Calculated properties

Compound  Symmetry  Case  Method  Remark  ΔE_sub [eV]
CsPH  P1  K substituting for Cs (10-fold site), 1 in 12  r²SCAN+D4  -  0.23
AgHg2GaTe4  I-42m  Sb substituting for Te, 1 in 16  MACE-MPA-0 (machine-learned potential)  -  0.67
TiMo2S6  Cm  Bi-for-Mo substitution (Bi_Mo) (site 2 of 2), substitution level 1/6  r²SCAN+D3(BJ)  -  4.54
orthorhombic perovskite strontium hafnium oxide  Pnma  Bi-for-Hf substitution (Bi_Hf), substitution level 1/8  LDA  doubtful: it includes the strain energy of another functional's geometry  9.41
Ca2RhIn3  R-3m  Sr-for-Ca substitution (Sr_Ca), substitution level 1/8  r²SCAN+D3(BJ)  -  0.23
AgCu2Cl4  P-42m  Cd-for-Cu substitution (Cd_Cu), substitution level 1/8  PET-OMat-S (machine-learned potential)  -  -1.47
AlB2-type zirconium boride  -  vanadium-for-Zr substitution, substitution level 1/8  TM  doubtful: it includes the strain energy of another functional's geometry  1.71
NaMgSb  P4/nmm  Te substituting for Sb, 1 in 16  GGA-PBEsol  -  -0.13
YbNi5  P6/mmm  Pt-for-Ni substitution (Pt_Ni) (8-fold site), substitution level 1/30  SOGGA  doubtful: it includes the strain energy of another functional's geometry  -0.74
γ-TiAl  P4/mmm  Pb substituting for Al, 1 in 16  HSE06  -  0.92
Hf6RuGa2  P-62m  Ge substituting for Ga, 1 in 6  SCAN+rVV10  doubtful: it includes the strain energy of another functional's geometry  -0.61
Ta2Co3Al3  P-4m2  Pt-for-Co substitution (Pt_Co) (next to 4 Al, 4 Co and 4 Ta), substitution level 1/12  GGA-PBEsol  -  -1.09